crystal	functional	remark	result
single Re atom adsorbed on a free-standing 1H-MoS2 monolayer containing one substitutional Nb at one Mo site	RPBE on r²SCAN+rVV10 geometries	the same calculation in r2SCAN+rVV10 missed its lab check	transition-state energy for penetration relative to the free atom 0.16 eV; E_TS for penetration vs. adatom on the pristine sheet 1.13 eV
one H atom on free-standing graphene bearing a 21.8° tilt boundary built from pentagons and heptagons	r²SCAN+rVV10	r2SCAN+rVV10 missed the one such barrier measured; bonds of the sheet break open	transition-state energy for permeation relative to the free atom 1.35 eV; energy relative to ½ H2 at the transition state for passing through 3.68 eV; energy at the transition state for passing through, with respect to adsorption on the pristine sheet 2.20 eV
one O atom on free-standing graphene with a trivacancy	r²SCAN+rVV10	not checked against measurements; roughly relaxed, and needn't be a minimum or a saddle	energy at the narrowest point of the widest pore, relative to the free atom -4.83 eV